adsorbed RuO4 on bare Rh(111), molecularly adsorbed at 1.01 per nm²
functional: r²SCAN+rVV10
remark: partly dissociated, with a bond stretched by over 18%; at best metastable, as a reacted form is lower in r2SCAN+rVV10
shortest bond from adsorbate Ru to surface Rh: 2.40 Å
shortest bond from adsorbate O to surface Rh: 2.02 Å
largest change in ruthenium-oxygen bond length on adsorption: 0.372 Å